CuCrTe$_{2}$ (#115), +1% uniaxial strain along [100] by DFT-LDA → volume per atom 26 Å³/atom
TiSi$_{3}$C$_{4}$ (#156) by DFT-LDA → volume per atom 11 Å³/atom